DFT results

[RPBE//r2SCAN+rVV10] SiO2 (amorphous, OH surface density 4.1/nm²), etch step (*O)SiF3 + SF4(g) → *OSF3 + SiF4(g) (SF4 breaking the last Si-O back bond; once the site has reacted with 2 HF), at the silicon atom originally bound to fluorine at 1.56, 1.57 and 1.57 Å and to oxygen at 1.60 Å, with the 1.60 Å bond being cleaved, 1.45 nm² slab model (remark: not checked against measurements; a better way to the gas may need less; one patch of a glass that a learned potential made; one site of one small amorphous model; the surface is metastable, as it has a lower form): energy required to desorb the volatile reaction product = -0.20 eV